First-principles data

cubic TaTiMn4 intermetallic (F-43m) by r²SCAN (remark: doubtful) => bulk modulus B 186 GPa
NbCu2 (I4/mmm), on the lattice of NbPt2 by rMS-RPBEl => density of states N(E) averaged over approximately E_F ± 0.2 eV 1.022 states/eV per atom, mean Fermi velocity ⟨v_F⟩ 2.860 10⁵ m/s
trigonal beryllium cadmium zinc sulfide (Be3CdZn2S6) (P3m1) by evGW0@PBEsol => calculated minimum vertical band gap 3.184 eV
tetragonal ZrTaAg intermetallic (P4/nmm) by HSE06 => density of states N(E) averaged over approximately E_F ± 0.2 eV 0.740 states/eV per atom